DFT results

At the transition-state theory on rev-vdW-DF2//r²SCAN+rVV10 (no better than guessing on published processes) level, the initial uptake of tetrakis(ethylmethylamido)hafnium with no inhibitor on bare WC(0001), ending in W versus amorphous SiO2 with 4.1 OH per nm² (10 Pa precursor partial pressure) (remark: this method missed its lab check on sticking probabilities; first steps on ideal surfaces, not a film's selectivity; one patch of a glass that a learned potential made; the slab has a lower form; this approach missed its lab check on selectivity; uptake on SiO2 may be too high; uptake on WC(0001) may be too high) shows a log10 of the uptake rate on WC(0001) over that on SiO2 (150 °C) of 0.0, a log10 of the uptake rate on WC(0001) over that on SiO2 (250 °C) of 0.0 and a log10 of the uptake rate on WC(0001) over that on SiO2 (350 °C) of 0.0.